- amorphous Si3N4 surface with 4.3 NH2 nm⁻² and 4.3 NH nm⁻², MoO2Br2 adsorbed on a full inhibitor layer of acetylacetone (enol) (bound by Hacac + NH2* → C5H7O2* + NH3; 3.4 per nm²), less one molecule per cell,, 1.16 nm² cell: r²SCAN+rVV10 (remark: one patch of a glass that a learned potential made; the slab has a lower form) minimum interatomic distance between O of the adsorbed molecule and H of the substrate surface 2.23 Å, shortest Mo–O distance between the molecule and an inhibitor (Mo in the molecule, O in the inhibitor) 2.16 Å, precursor Mo height above the top non-hydrogen atom of the undisturbed layer -0.5 Å, net Bader charge of the adsorbed molecule -0.15 e
- OH-terminated amorphous SiO2 (4.1 OH nm⁻²), acetylacetone (enol) adsorbed, 1.45 nm² cell: r²SCAN+rVV10 (remark: one patch of a glass that a learned potential made; the slab has a lower form) minimum interatomic distance between O of the adsorbed molecule and H of the substrate surface 1.67 Å, net Bader charge of the adsorbed molecule 0.05 e